Calculated properties

Ga1 Mg1 N4 Sb1 Zn1 in Pc
functional: r²SCAN
r2SCAN high-frequency relative permittivity: 5.64

ZnSc3InGa4TiO15 in C2
functional: r²SCAN
r2SCAN high-frequency relative permittivity: 4.03

Br3 Ga1 Zn1 in P2₁/c
functional: r²SCAN
r2SCAN high-frequency relative permittivity: 3.69

AgMg2GaSe4 in I-42m
functional: r²SCAN
r2SCAN high-frequency relative permittivity: 5.53